According to r2SCAN+D3(BJ), a (111) slab of In2Hf6S in #225 (film thickness 5.3 Å) has a surface energy of 2.17 J/m².
At the mBEEF level, a (110) slab of Ga2Ir3La3 in #63 (film thickness 7.8 Å) shows a calculated band gap of 0.00 eV.
At the PBEsol level, vanadium incorporated on the Cd sublattice (site 1 of 3) in Cd3Mg3Se2Te4 in #156 (1 of 9 replaced) shows a net spin moment of the cell of 3 μB and a largest spin moment on one atom of 2.402 μB.
At the r2SCAN level, a (100) slab of TiSrO3 in #11 (film thickness 21.5 Å) shows a surface energy of 0.94 J/m².